Calculated properties

Task: estimate the transition-state theory on optB88-vdW//r²SCAN+rVV10 (no better than guessing on published processes) result for the initial uptake of Ge2H6 with no inhibitor on Si0.5Ge0.5(100)-(2×1), with one H on each dimer atom versus amorphous SiO2 with 4.1 OH per nm² (P_prec = 10 Pa) (remark: r2SCAN+rVV10 missed its lab check on sticking probabilities; first steps on ideal surfaces, not a film's selectivity; one patch of a glass that a learned potential made; the slab has a lower form; this approach missed its lab check on selectivity).
Answer: log10 of the uptake rate on H-terminated SiGe over that on SiO2 (400 °C) -2.2, log10 of the uptake rate on H-terminated SiGe over that on SiO2 (500 °C) -1.9 and log10 of the uptake rate on H-terminated SiGe over that on SiO2 (600 °C) -1.6